crystal  case  functional  remark  work function of the surface without the monolayer [eV]
bare Al(111)  ordered monolayer of C6H6O (R-OH → RO* + ½ H2, R = phenyl), 4.84 molecules per nm², 2 per cell  optB88-vdW on rev-vdW-DF2 geometries  not checked against measurements; noisy by about 0.05 eV  4.21